Simulation summary

formula  symmetry  system  theory  result
AuPtCa2  P4/mmm, #123  -  DFT-LDA  mean Fermi velocity 6.713 10⁵ m/s
Ni2ZrSi2  I4/mmm, #139  palladium replacing zirconium, 1 in 5  r2SCAN+rVV10  density of states within about 0.4 eV of the Fermi level 0.550 states/eV per atom